DFT-LDA gives LiInO<sub>2</sub> in I4<sub>1</sub>/amd an average high-frequency dielectric constant of 4.453, a static refractive index n(0) averaged over directions of 2.110 and a linear birefringence (e-ray index minus o-ray index) of -0.015.
GGA-PBE gives Ga<sub>2</sub>InHf<sub>2</sub>N<sub>5</sub> in R-3m an electron effective mass of 0.40 m0.
GGA-PBEsol gives Zn<sub>2</sub>GeSiN<sub>4</sub> in P2<sub>1</sub> ((001) in-plane biaxial strain of -1.5%) a cell length a of 5.265 angstrom, a b of 5.026 angstrom, a lattice constant c of 6.401 angstrom, a mass density of 5.638 g/cc, an average distance from each atom to its closest neighbor of 1.834 angstrom and a d<sub>min</sub>(Ge–first shell) of 1.838 angstrom.
r2SCAN+rVV10 predicts that Sn4SSe3 in Cm (remark: doubtful: the k-mesh, or the interpolation on it, may be too coarse) has an E<sub>f</sub> of -0.49 eV/atom.
SCAN gives glaserite-type K<sub>3</sub>NaSe<sub>2</sub>O<sub>8</sub> in P-3m1 (+1.5% uniaxial strain parallel to [1-100]) (remark: doubtful) a hole effective mass (harmonic mean over directions) of 5.948 m0.
r2SCAN meta-GGA predicts that zinc-blende SnC in F-43m has a mass density of 6.736 g/cc, an average distance from each atom to its closest neighbor of 2.187 angstrom, a cell length a of 5.051 angstrom and a mean distance d<sub>avg</sub> of the 4 nearest atoms from the Sn site of 2.187 angstrom.
GGA-PBEsol predicts that ordered Cd<sub>0.375</sub>Zn<sub>0.625</sub>S in P3m1 has a calculated minimum direct energy gap of 1.231 eV.
In the lab, unstrained MnSi (B20, P213) shows a saturation moment per atom of 0.2 μB (spontaneous moment per Mn; helimagnetic in zero field). GGA-PBE gives B20 MnSi (+1.6% uniaxial strain parallel to [111]) a net spin moment of 0.45 μ_B/atom.
r2SCAN meta-GGA gives CaIn2 in P63/mmc (-1.2% biaxial strain in the (0001) plane) a N(E) within ~0.2 eV of E<sub>F</sub> of 0.116 states/eV per atom, an E<sub>strained</sub> − E<sub>unstrained</sub> of 3.351 meV/atom and a direction-averaged in-plane stress σ<sub>ip</sub> (positive for tension) of -1.632 GPa.
GGA-PBE predicts that In4Sb3Bi in P-4m2 has a bulk modulus B<sub>0</sub> of 35 GPa.
GGA-PBEsol predicts that InGaPAs in P3m1 ((0001) in-plane biaxial strain of +1.2%) has a cell length a of 4.105 angstrom, a lattice constant c of 6.705 angstrom, a mass density of 4.929 g/cc, an average distance from each atom to its closest neighbor of 2.482 angstrom, a d<sub>min</sub>(As–first shell) of 2.454 angstrom and a longest As–X distance (X = first-shell neighbor) of 2.576 angstrom.
PBE+D3(BJ) predicts that ordered InP<sub>0.5</sub>As<sub>0.5</sub> in R3m ((0001) in-plane biaxial strain of -1.2%) has an E<sub>strained</sub> − E<sub>unstrained</sub> of 3.038 meV/atom and a direction-averaged in-plane stress σ<sub>ip</sub> (positive for tension) of -1.514 GPa.
PBE0@PBE predicts that glaserite K<sub>3</sub>NaS<sub>2</sub>O<sub>8</sub> ((10-10) in-plane biaxial strain of +2.4%, no out-of-plane cell relaxation) has a calculated electronic band gap of 7.89 eV.
DFT-LDA gives Ba2RuTaO6 in Fm-3m a net spin moment of 0.09 μ_B/atom.
PBE0@PBE gives ordered CdS<sub>0.8</sub>Se<sub>0.2</sub> in Cm ((010) in-plane biaxial strain of +1%) a calculated electronic band gap of 2.36 eV.
SevenNet-0 (machine-learned potential) gives GaInAsSb in R3m (+1.5% uniaxial strain parallel to [0001]) a volume of 30.0 A^3/atom.